Q: What does r2SCAN give for the (100) surface of Zn2Ge3O8 (space group P4332)?
A: The ionisation energy is 6.84 eV.

Q: What does r2SCAN give for the HgCa2Ge(1 1 1) surface (space group Fm-3m)?
A: The ionisation energy is 2.91 eV.

Q: What does r2SCAN give for a (1 1 0)-oriented surface of magnesium tantalate (MgTa2O6) (space group P42/mnm)?
A: The ionisation energy is 7.95 eV.

Task: estimate the r2SCAN result for the La2Si2As2P3H(1 0 2) surface (space group P21).
Answer: ionisation energy 4.44 eV

Q: What does r2SCAN give for the Sc4Y2O9(11-20) surface (space group P63cm)?
A: The ionisation energy is 5.93 eV.

Task: estimate the r2SCAN result for the MgAs2O6(10-12) surface (space group P-31m).
Answer: ionisation energy 7.73 eV

Q: What does r2SCAN give for the (10-10) surface of K2PdC2 (space group P-3m1)?
A: The ionisation energy is 2.28 eV.

Q: What does r2SCAN give for the Zr5Al2O13(0 1 1) surface (space group P2/m)?
A: The ionisation energy is 7.41 eV.

Q: What does r2SCAN give for the Nb2YLaO2N4(0 1 0) surface (space group Pmc21)?
A: The ionisation energy is 5.08 eV.

Q: What does r2SCAN give for the (101) surface of MgB12C2 (space group Imma)?
A: The ionisation energy is 3.70 eV.

Q: What does r2SCAN+rVV10 give for the InSi2P(0 1 0) surface (space group Pmn21)?
A: The ionisation energy is 4.76 eV.

Task: estimate the r2SCAN result for the Ta2YbO6(2 0 1) surface (space group Pnma).
Answer: ionisation energy 2.69 eV

Q: What does r2SCAN give for the (100) surface of Li2LaGaSe4 (space group I-42m)?
A: The ionisation energy is 6.65 eV.

Task: estimate the r2SCAN result for the MgSi2C2(0001) surface (space group R-3m).
Answer: ionisation energy 3.34 eV

Task: estimate the r2SCAN result for the (100) surface of Pd2Ga2O7 (space group P2/m).
Answer: ionisation energy 7.09 eV

Q: What does r2SCAN give for a (0 0 1)-oriented surface of calcium tellurite (CaTeO3) (space group Pnma)?
A: The ionisation energy is 6.04 eV.